First-principles data

With HSE06, with the vacuum from r2SCAN+rVV10, we obtain for the MgTeO₃ (0001) surface [R3̄] a HSE06 ionization potential of 5.84 eV and a depth of the HSE06 conduction band edge below the vacuum level at the most stable surface of 1.25 eV.

Calculations on the InLiF₄ (0 1 0) surface [Pbcn] (against: InP) with HSE06, with the vacuum from r2SCAN yield a HSE06 ionization potential of 10.62 eV and an electron affinity χ calculated with HSE06 of 3.98 eV.

Calculations on the SnGaCuSe₄ (1 0 0) surface [I4̄] (against: TiO2) with HSE06, with the vacuum from r2SCAN+rVV10 yield a HSE06 ionization potential of 6.33 eV and an electron affinity χ calculated with HSE06 of 4.92 eV.

With HSE06, with the vacuum from r2SCAN, we obtain for the LaTlO₂ (0001) surface [P3̄m1] a HSE06 ionization potential of 5.15 eV and an electron affinity χ calculated with HSE06 of 2.36 eV.

Calculations on the InMgLiF₆ (112̄0) surface [P321] (against: InP) with HSE06, with the vacuum from r2SCAN+rVV10 yield a HSE06 ionization potential of 11.22 eV and an electron affinity χ calculated with HSE06 of 3.47 eV.

With HSE06, with the vacuum from r2SCAN+rVV10, we obtain for the Mo₂O₅Cl₂ (0 0 1) surface [P1̄] a HSE06 ionization potential of 9.17 eV and a depth of the HSE06 conduction band edge below the vacuum level at the most stable surface of 6.49 eV.

Calculations on the (0001) surface of CsAs4O6I [P6/mmm] with HSE06, with the vacuum from r2SCAN+rVV10 yield a HSE06 ionization potential of 6.49 eV and a depth of the HSE06 conduction band edge below the vacuum level at the most stable surface of 2.91 eV.

With HSE06, with the vacuum from r2SCAN+rVV10, we obtain for the (001) surface of Sr3Ga2O5I2 [I4/mmm] a HSE06 ionization potential of 6.92 eV and a depth of the HSE06 conduction band edge below the vacuum level at the most stable surface of 4.55 eV.

With HSE06, with the vacuum from r2SCAN+rVV10, we obtain for the (10-14) surface of InGa(BO3)2 [R-3] (against: GaAs) a HSE06 ionization potential of 8.92 eV and an electron affinity χ calculated with HSE06 of 3.42 eV.

Calculations on the ThNI (0 0 1) surface [P4/nmm] with HSE06, with the vacuum from r2SCAN+rVV10 yield a HSE06 ionization potential of 6.52 eV and an electron affinity χ calculated with HSE06 of 2.80 eV.

With HSE06, with the vacuum from r2SCAN+rVV10, we obtain for the MoY₂Te₃O₁₂ (1 0 0) surface [Pnma] a HSE06 ionization potential of 7.49 eV and a depth of the HSE06 conduction band edge below the vacuum level at the most stable surface of 3.35 eV.

With HSE06, with the vacuum from r2SCAN+rVV10, we obtain for the Zn₂P₂Se₆ (0001) surface [R3̄] (against: water) a HSE06 ionization potential of 6.06 eV and an electron affinity χ calculated with HSE06 of 3.69 eV.